Simulation summary

crystal; symmetry; functional; result; experiment
RbNi12CuZn9Sb2; P4/nmm; r²SCAN; "calculated density 7.89 g/cm^3; E_compound − E_competing phases 39 meV atom⁻¹; E_coh per atom 3.36 eV atom⁻¹; DOS(EF) 0.44 per eV per atom"; -
zinc-blende InAs; F-43m; r²SCAN+rVV10; "calculated density 5.60 g/cm^3; E_compound − E_competing phases -273 meV atom⁻¹; E_coh per atom 3.21 eV atom⁻¹"; density 5.668 g/cm³ (sphalerite, 300 K, X-ray density), cohesive energy 3.1 eV per atom (298 K)
Ta48MnSi15; P1; r²SCAN; "calculated density 14.17 g/cm^3; E_compound − E_competing phases 17 meV atom⁻¹; E_coh per atom 7.55 eV atom⁻¹; DOS(EF) 0.57 per eV per atom"; -
RbAlO2; I-42d; r²SCAN; "calculated density 3.88 g/cm^3; E_compound − E_competing phases -160 meV atom⁻¹; E_coh per atom 5.29 eV atom⁻¹"; -